crystal & space group & functional & remark & excess enthalpy over a mechanical mixture of C2/m As$_{2}$Te$_{3}$ and C2/m P$_{2}$Te$_{3}$ [meV/atom] \\
\hline
AsPTe3 & Cm & CAM-B3LYP & doubtful: it includes the strain energy of another functional's geometry & 7.196 \\